Calculated properties

* Rh(111) slab, initially bare, with Br surface coverage of 12.1 atoms per square nanometre, surface unit cell of 0.75 nm²: r2SCAN+rVV10 (remark: a rebuilt layer, which a real surface needn't reach; from a provisional projection; r2SCAN+rVV10's magnetism here may be an artefact) initial-state average ICOHP of the back bonds to Rh left unbroken, for surface Rh that gains 1 added Br neighbors -1.27 eV, avg. ICOHP (Rh–Rh back bonds, intact), after modification, surface Rh bound to 1 added Br -1.23 eV